DFT results

| Compound | System | Method | Remark | Shortest H–Hf distance between the molecule and the surface (H in the molecule, Hf in the surface) [angstrom] | Height of the precursor Hf atom above the topmost heavy atom of the undisturbed layer [angstrom] | Adsorbate net charge from Bader analysis [e] |
|---|---|---|---|---|---|---|
| amorphous HfO2 film surface with an areal OH density of 6.7/nm² | (cyclopentadienyl)tris(dimethylamido)hafnium adsorbed on a full inhibitor layer of HCOOH (bound by HCOOH + OH* → CHO2* + H2O; 6.7 per nm²), less one molecule per cell,, 1.19 nm² cell | r2SCAN+rVV10 | one patch of a glass that a learned potential made | 3.33 | 2.0 | 0.05 |